First-principles data

Within r2SCAN+U, orthorhombic LaMn₂CmO₆ (Pmc2₁) is found to have a Cm 6d PDOS per atom integrated over occupied states of 1.2, an ε_6d − E_VBM (Cm, occupied states) of -4.27 eV, a Cm 5f PDOS per atom integrated over occupied states of 7.1, an ε_5f − E_VBM (Cm, occupied states) of -1.88 eV, an O 2p PDOS per atom integrated over occupied states of 4.9 and a mean energy of the filled oxygen 2p states measured from the valence band edge of -3.73 eV.
KNd(SO4)2·H2O (P21/c) was studied in r²SCAN, where its K 3p PDOS per atom integrated over occupied states equals 6.0, its mean energy of the filled potassium 3p states measured from the valence band edge equals -10.69 eV, its Nd 5d PDOS per atom integrated over occupied states equals 1.1, its mean energy of the filled neodymium 5d states measured from the valence band edge equals -3.71 eV, its H 1s PDOS per atom integrated over occupied states equals 0.4 and its mean energy of the filled hydrogen 1s states measured from the valence band edge equals -6.77 eV.
Within r²SCAN, orthorhombic Ge1 N1 O1 Rb1 (Pca2₁) is found to have an O 2p PDOS per atom integrated over occupied states of 5.2, a mean energy of the filled oxygen 2p states measured from the valence band edge of -1.51 eV, a N 2p PDOS per atom integrated over occupied states of 4.4 and a mean energy of the filled nitrogen 2p states measured from the valence band edge of -2.87 eV.
Within r2SCAN+rVV10, rhombohedral Ge1 Ni2 Sr2 (R3̄m) is found to have a Ni 3d PDOS per atom integrated over occupied states of 9.0, a centroid of the occupied Ni 3d PDOS (EF = 0) of -1.92 eV, a Ge 4s PDOS per atom integrated over occupied states of 1.5, a centroid of the occupied Ge 4s PDOS (EF = 0) of -9.45 eV, a Ge 4p PDOS per atom integrated over occupied states of 3.6 and a centroid of the occupied Ge 4p PDOS (EF = 0) of -3.52 eV.
Within r²SCAN, tetragonal Bi2 Cu2 O2 Se1 Te1 (P4mm) is found to have an O 2p PDOS per atom integrated over occupied states of 4.8, a mean energy of the filled oxygen 2p states measured from the valence band edge of -4.88 eV, a Te 5s PDOS per atom integrated over occupied states of 1.8, a mean energy of the filled tellurium 5s states measured from the valence band edge of -11.62 eV, a Te 5p PDOS per atom integrated over occupied states of 4.7 and a mean energy of the filled tellurium 5p states measured from the valence band edge of -3.12 eV.
tetragonal In2 Mg1 Sn1 (P4/mmm) was studied in r²SCAN, where its Sn 5p PDOS per atom integrated over occupied states equals 2.8 and its centroid of the occupied Sn 5p PDOS (EF = 0) equals -2.96 eV.
tetragonal germania (I4̄m2) was studied in r²SCAN, where its Ge 4s PDOS per atom integrated over occupied states equals 0.5, its mean energy of the filled germanium 4s states measured from the valence band edge equals -7.04 eV, its Ge 4p PDOS per atom integrated over occupied states equals 0.9, its mean energy of the filled germanium 4p states measured from the valence band edge equals -3.56 eV, its O 2p PDOS per atom integrated over occupied states equals 5.0 and its mean energy of the filled oxygen 2p states measured from the valence band edge equals -1.74 eV.
Within r²SCAN, monoclinic N6 Sc3 Ta1 Zr2 (C2/m) is found to have a N 2p PDOS per atom integrated over occupied states of 4.2 and a centroid of the occupied N 2p PDOS (EF = 0) of -5.04 eV.
CdScF5 (C2/c) was studied in r²SCAN, where its Cd 4d PDOS per atom integrated over occupied states equals 9.9, its mean energy of the filled cadmium 4d states measured from the valence band edge equals -4.45 eV, its Sc 3d PDOS per atom integrated over occupied states equals 1.0, its mean energy of the filled scandium 3d states measured from the valence band edge equals -2.35 eV, its F 2p PDOS per atom integrated over occupied states equals 5.7 and its mean energy of the filled fluorine 2p states measured from the valence band edge equals -1.57 eV.
Within r2SCAN+U, tetragonal Am1 Cu1 O6 Ra2 (I4/mmm) is found to have a Cu 3d PDOS per atom integrated over occupied states of 9.2, a mean energy of the filled copper 3d states measured from the valence band edge of -3.67 eV, an Am 6d PDOS per atom integrated over occupied states of 1.7, a mean energy of the filled americium 6d states measured from the valence band edge of -3.75 eV, an Am 5f PDOS per atom integrated over occupied states of 5.8 and a mean energy of the filled americium 5f states measured from the valence band edge of -1.86 eV.
rhombohedral H6 Li4 Rh1 (R3̄c) was studied in r²SCAN, where its Rh 4d PDOS per atom integrated over occupied states equals 8.5, its centroid of the occupied Rh 4d PDOS (EF = 0) equals -4.71 eV, its H 1s PDOS per atom integrated over occupied states equals 1.3 and its centroid of the occupied H 1s PDOS (EF = 0) equals -6.11 eV.
triclinic Li5 Ni3 O10 Sn2 (P1̄) was studied in r2SCAN+U, where its Ni 3d PDOS per atom integrated over occupied states equals 8.2, its mean energy of the filled nickel 3d states measured from the valence band edge equals -3.03 eV, its Sn 5s PDOS per atom integrated over occupied states equals 0.6, its mean energy of the filled tin 5s states measured from the valence band edge equals -6.71 eV, its Sn 5p PDOS per atom integrated over occupied states equals 0.9 and its mean energy of the filled tin 5p states measured from the valence band edge equals -4.43 eV.
TlYHgF6 (P312) was studied in r²SCAN, where its Hg 5d PDOS per atom integrated over occupied states equals 9.9, its mean energy of the filled mercury 5d states measured from the valence band edge equals -4.23 eV, its F 2p PDOS per atom integrated over occupied states equals 5.6 and its mean energy of the filled fluorine 2p states measured from the valence band edge equals -2.67 eV.
C2H6GaI3Se (P21/c) was studied in r2SCAN+rVV10, where its Se 4p PDOS per atom integrated over occupied states equals 3.8, its I 5p PDOS per atom integrated over occupied states equals 5.3 and its mean energy of the filled iodine 5p states measured from the valence band edge equals -1.09 eV.
orthorhombic Ge1 Pd1 Yb1 (Imm2) was studied in r²SCAN, where its Ge 4s PDOS per atom integrated over occupied states equals 1.2, its centroid of the occupied Ge 4s PDOS (EF = 0) equals -8.77 eV, its Ge 4p PDOS per atom integrated over occupied states equals 2.9 and its centroid of the occupied Ge 4p PDOS (EF = 0) equals -2.78 eV.
monoclinic Ca1 Ir1 Y3 (P2₁/m) was studied in r²SCAN, where its Y 4d PDOS per atom integrated over occupied states equals 2.1, its centroid of the occupied Y 4d PDOS (EF = 0) equals -1.64 eV, its Ir 5d PDOS per atom integrated over occupied states equals 8.1 and its centroid of the occupied Ir 5d PDOS (EF = 0) equals -2.79 eV.